DFT results

Within r²SCAN, of the electrons alone, at long wavelengths, RbNa2BN2 in Immm is found to have a RI of 1.818 and a birefringence δ of 0.130.

ThGe2O6 in R32, no. 155 was studied in r²SCAN, of the electrons alone, at long wavelengths, where its RI equals 2.120 and its birefringence δ equals 0.020.

VCsTeO6 in P41, no. 76 was studied in r²SCAN, of the electrons alone, at long wavelengths, where its RI equals 2.198 and its birefringence δ equals 0.074.

Within r²SCAN, of the electrons alone, at long wavelengths, Al2ScCON in R-3m, no. 166 is found to have a RI of 2.589 and a birefringence δ of 0.212.

Within r²SCAN, of the electrons alone, at long wavelengths, ZnCdMgP2 in P2/m, no. 10 is found to have a RI of 3.361 and a birefringence δ of 0.063.

Within r²SCAN, of the electrons alone, at long wavelengths, Mg2SiTe4 in Pnma, no. 62 is found to have a RI of 2.711 and a birefringence δ of 0.189.

Within r²SCAN, of the electrons alone, at long wavelengths, ordered CuAs1.5P0.5 in P-1, no. 2 is found to have a RI of 4.220 and a birefringence δ of 0.332.

AlBiSrO4 in Cm, no. 8 was studied in r²SCAN, of the electrons alone, at long wavelengths, where its RI equals 2.190 and its birefringence δ equals 0.092.